| formula | symmetry | system | functional | remark | result |
|---|---|---|---|---|---|
| amorphous Si3N4 with 4.3 NH2 and 4.3 NH per nm² | - | C atom (in a molecule with no bond to the surface; bonded to 3 C and Ru; one of 2 alike) of intact adsorbed Ru(EtCp)2, coverage 0.86 per nm² | r2SCAN on r2SCAN+rVV10 geometries | one small patch, and a learned potential made the glass; the surface is metastable, as it has a lower form | Bader charge of C (ground state) -0.06 e; Bader charge of C (with the core hole, counting its charge) -1.19 e; adsorbate's gain of Bader electrons with the core hole (which overstates the charge transfer) 0.06; range of the initial-state C 1s shifts over the like atoms (highest less lowest) 0.06 eV |
| low-cristobalite SiO₂(101) (single-silanol coverage: 4.9 nm⁻²) | - | band of the Mo-O stretch of O bonded to Mo (one mode per cell) at the reacting site before the step O-MoOCl3* + NH3 → O-MoOCl2(NH2)* + HCl (earlier: MoOCl4 binds at O-H and loses Cl as HCl), 1.6 nm² surface cell | DFT-PBEsol | not checked against measurements; rough, from few k-points | infrared intensity (per cell, summed over both in-plane directions) 78 km/mol |
| (001) face of monoclinic HfO₂, reconstructed while bare and then modified by replacing O with 2 Cl at 5.7 per nm² | - | recoil ejection of HfCl4 from the surface, kick along the outward normal to the entire HfCl₄ group with the ligands it shares with neighbours, 1 Hf–O and 2 Cl–Hf surface bonds, Hf 1.98 Å beneath the top atom, cell area 1.06 nm², 0 K | r2SCAN+rVV10 on r2SCAN geometries | not checked against measurements | frozen-atom removal energy (to take neutral HfCl4 far away with every atom frozen) 4.81 eV |
| gallium(III) arsenide | No. 216 | Ge substituting for As at the As core of a 30° Shockley partial, Burgers vector 1/6⟨112⟩, line along ⟨110⟩, glide plane (111), core structure: glide set, with its core atoms paired along the line, one defect per 16.0 Å of line | dielectric-dependent r2SCAN hybrid on r2SCAN geometries | the same calculation in r2SCAN missed its lab check in Si; includes the potential of a charged line, which depends on the cell | binding energy to the dislocation (positive if they attract, charge -1) 0.64 eV |